DFT results

alpha-Bi2O3 (P21/c) / r2SCAN / calculated smallest direct gap including spin–orbit coupling (SOC): 2.63 eV [observed: Bi2O3 (β, tetragonal, P-421c): band gap 2.58 eV]